Computed values

When aqueous-phase Si–Sb bond cleavage of Si(OH)3–SbH2 by the OH⁻ anion (cluster model of Si doped with Sb) (3 further explicit waters, etchant at 1 mol/L, associative path) is calculated with ωB97M-V/C-PCM//B3LYP-D4 (remark: this method missed its lab check; in ωB97M-V/SMD it lies below a neighboring minimum, so is no barrier from that side), the Gibbs free energy of TS2 (Si–Sb bond cleavage) relative to the separated reactants at 25 °C is -20.9 kJ mol⁻¹. We ran RPBE on r²SCAN geometries on one impact of a neutral 25 eV Ar atom on bare amorphous Al2O3 (incident along the normal, aimed at a point 0.1 Å from the middle of the widest gap between the top atoms, on a line that passes 0.60 Å from O 1.6 Å below the top and 1.78 Å from Al 1.7 Å below the top, slab at 0 K) (remark: not checked against measurements; one trajectory, not a mean; a learned potential made the glass; too near zero to tell its sign) and found that its E(relaxed slab) + E(departed species at rest) − E(initial slab) − E(free projectile) is 0.51 eV. We ran HSE06//r²SCAN+rVV10 on Ge(110), with one H on each top Ge atom, after replacing 8.8 H per nm² by Br (1.36 nm² cell) (remark: a rebuilt layer, which a real surface needn't reach; r2SCAN+rVV10 missed its lab check on level shifts) and found that its VBM of the upper half of the slab vs. vacuum is -6.08 eV and its lowest unoccupied eigenvalue of the upper half of the slab, aligned to the vacuum level is -4.83 eV. When a Zn atom (bonded to 4 O; 2.06 Å from the defect) at an O vacancy (charge +2; the missing O was bonded to 1 Ga and 2 Zn; nearest metals Zn at 2.1 Å, Zn at 2.1 Å, Ga at 2.5 Å, Zn at 2.9 Å and Zn at 3.3 Å) in amorphous Ga-Zn-O with Ga:Zn = 1:2 is calculated with HSE06 on r²SCAN geometries (remark: such values missed their lab check; a learned potential made the glass; includes a lasting rearrangement of the glass), the C_Q(⁶⁷Zn) is 16.3 MHz. We ran r²SCAN on HSE06 geometries on Ge incorporated on the Zr sublattice adjacent to Hf incorporated on the Zr sublattice in baddeleyite (zirconium oxide) (charge +1, spin 1/2, about C1 symmetry, nucleus: Zr with 7 O at 2.03 to 2.22 Å, 2.22 Å from the atom with the most spin) (remark: the isotropic part lacks core polarization; in a test radical the isotropic part was over 25% off the all-electron value) and found that its axial hyperfine parameter b of ⁹¹Zr (defined by A∥ = a + 2b) is -0.58 MHz. We ran r²SCAN molecular dynamics on the recoil ejection of SiF from the surface of Si(110):H (1 H per top Si) after H → F exchange at 9.6 sites/nm² (kick along the outward normal to the group SiF as a whole, which has 3 Si-Si bonds to the surface and whose Si lies 1.34 Å below the highest atom, 1.25 nm² cell at 0 K, one trajectory after a recoil of 8.71 eV) and found that its ΔPE at 8.89 fs is 0.89 eV, its ΔPE at 18.4 fs is 2.46 eV, its ΔPE at 29.08 fs is 3.85 eV, its ΔPE at 42.29 fs is 5.00 eV, its ΔPE at 58.42 fs is 6.12 eV and its ΔPE at 80.29 fs is 6.93 eV. When Mo(N(CH3)2)4* on Mo(110) with a preadsorbed Al coverage of 14.3 nm⁻² (1.75 nm² cell) is calculated with optB88-vdW//rev-vdW-DF2 (remark: the same calculation in rev-vdW-DF2 missed its lab check on clean surfaces), the ΔE_ads (negative for stable adsorption) is -1.14 eV. When HCl-induced splitting of Ge(OH)-OGeOH (GeO model cluster) at its Ge–O bond under aqueous conditions (3 further explicit waters, etchant at 1 mol/L, its parts already together, a second alternative to the lowest path found, associative path) is calculated with ωB97M-V/C-PCM//B3LYP-D4 (remark: this method missed its lab check; rough, as a constrained structure stands in for a saddle), the ΔG‡(25 °C, largest rise from reactants or any earlier minimum) is 37.9 kJ mol⁻¹. We ran transition-state theory on r²SCAN+rVV10 on an isolated Na atom adsorbed on the basal plane of single-layer 1T-SnS2 (remark: this method missed its lab check on barriers; may depend on the cell and k-mesh) and found that its adatom hop rate per path along the easy diffusion direction at 25 °C is 2.6e+10 s⁻¹ and its adatom hop rate per path along the easy diffusion direction at 100 °C is 6.5e+10 s⁻¹. When SiCl4 + GeH2 → GeH2ClSiCl3 (insertion, gas phase) is calculated with transition-state theory with Eckart tunneling on r²SCAN-D4//ωB97X-D3(BJ) (remark: the same calculation in ωB97M-V missed its lab check on rates; may be far slower at low pressure), the log10 rate constant (cm3 molecule-1 s-1, 100 °C, high-P limit) is -13.1, the log10 rate constant (cm3 molecule-1 s-1, 200 °C, high-P limit) is -13.2, the log10 rate constant (cm3 molecule-1 s-1, 300 °C, high-P limit) is -13.2 and the log10 rate constant (cm3 molecule-1 s-1, 400 °C, high-P limit) is -13.2. When the aqueous cleavage of the Ga-O bond of Ga(OH)F(H2O)-OGa(OH)2(H2O) (a cluster model of Ga2O3) by HF2⁻ (3 further explicit waters, etchant at 1 mol/L, a path on which the metal first binds the new group) is calculated with LC-ωPBE-D3(BJ)/SMD//B3LYP-D4 (remark: this method missed its lab check; includes the metal's uptake of water; the metal may hold too few waters; forms with a further bridge, which can be much lower, were left out), the free energy of the pre-reaction complex with respect to the isolated reactants at 25 °C is -8.0 kJ mol⁻¹ and the Gibbs free energy of the first transition state (Ga-F bond formation) relative to the separated reactants at 25 °C is 17.3 kJ mol⁻¹. When the band of the Si-O stretch of OH bonded to Si (mixed with the motion of the slab's own bonds; the higher in wavenumber of 2 such; one mode per cell) at the reacting site after the step Mg-O-H* + HfCl4 → Mg-O-HfCl3* + HCl (earlier: MgCp2 binds at O-H and loses Cp as CpH, then H2O replaces the grafted group's Cp with OH, releasing CpH) on α-cristobalite SiO2(101) with 4.9 single silanols per nm² (1.6 nm² cell) is calculated with r²SCAN+rVV10 (remark: not checked against measurements; the product may have lower forms), the infrared intensity per cell for polarization perpendicular to the surface is 26 km/mol. We ran HSE on Mg incorporated on the Hf sublattice adjacent to Si incorporated on the Hf sublattice in polar orthorhombic hafnium dioxide in #29 (charge -1, spin 1/2, about C1 symmetry) (remark: this charge is never the stable one; the electron may be partly the host's own) and found that its total net spin on hafnium atoms is -0.01 electrons, its total net spin on magnesium atoms is 0.00 electrons, its total net spin on oxygen atoms is 1.02 electrons and its total net spin on silicon atoms is -0.01 electrons. We ran ωB97M-V//ωB97X-D3(BJ) on the homogeneous gas-phase protolytic reaction between BCl2F and HF producing BClF2 and HCl and found that its ratio of the Eckart tunneling-corrected to the uncorrected rate constant for the highest TS at 100 °C is 1.8, its ratio of the Eckart tunneling-corrected to the uncorrected rate constant for the highest TS at 200 °C is 1.4, its ratio of the Eckart tunneling-corrected to the uncorrected rate constant for the highest TS at 300 °C is 1.3 and its ratio of the Eckart tunneling-corrected to the uncorrected rate constant for the highest TS at 400 °C is 1.2. When Ca incorporated on the C sublattice in β-carborundum (charge +2, Ca relaxed off the site) is calculated with r²SCAN, the Ca off-site displacement Δr is 0.98 Å. When the aqueous cleavage of the Si-O bond of Si(CH2CH2CF3)(CH3)2-OSiH3 (a cluster model of a silylated oxide or low-k film) by HF (3 further explicit waters, etchant at 1 mol/L, associative path) is calculated with ωB97M-V/C-PCM//B3LYP-D4 (remark: this method missed its lab check), the ΔG‡(25 °C, largest rise from reactants or any earlier minimum) is 121.3 kJ mol⁻¹ and the per-bond log10 TST rate (rate in s⁻¹) for 1 M etchant at T = 25 °C is -8.5.